r2SCAN+D4 predicts that the AlFO(001) surface (Pmmn) has a surface energy of 0.16 J/m^2.

DFT (r2SCAN) predicts that the (001) surface of BaSc2Ti3Ru4 (P4/nmm) has a surface energy of 0.37 J/m^2.

r2SCAN+rVV10 predicts that the BrLaSe(0001) surface (R-3m) has a surface energy of 0.24 J/m^2.

DFT (PBE) gives the LuPt(211) surface (Pm-3m) a surface energy of 1.20 J/m^2.

DFT (PBE) predicts that the C11b Ni2Ta(110) surface (no spin) has a surface energy of 2.12 J/m^2.

r2SCAN+rVV10 predicts that the La4Pb(121) surface (I4/m) has a surface energy of 0.85 J/m^2.

DFT (r2SCAN) gives the Au2Ba3Pd2(001) surface (Immm) a surface energy of 0.32 J/m^2.

r2SCAN+rVV10 predicts that the (001) surface of Ce7N8Te2 (C2/m) has a surface energy of 0.98 J/m^2.

DFT (r2SCAN) predicts that the B4BaRu4Th(110) surface (F222) has a surface energy of 1.51 J/m^2.

DFT (r2SCAN) predicts that the C15 LaRh2(111) surface (Fd-3m) (another cut) has a surface energy of 1.61 J/m^2.

DFT (PBE) gives the Ag2CsPt2Sr4(001) surface (Immm) (another cut) a surface energy of 0.14 J/m^2.

r2SCAN+rVV10 gives the tetragonal KN3(100) surface a surface energy of 0.35 J/m^2.

r2SCAN+rVV10 gives the (001) surface of LaYTe3 (Pnma) a surface energy of 0.75 J/m^2.

r2SCAN+rVV10 gives the S2ScTl(0001) surface (P-3m1) a surface energy of 0.30 J/m^2.

r2SCAN+rVV10 gives the N2SeTh2(01-11) surface (P-3m1) a surface energy of 1.02 J/m^2.

DFT (r2SCAN) predicts that the OsRe(100) surface (Pmma) has a surface energy of 3.04 J/m^2.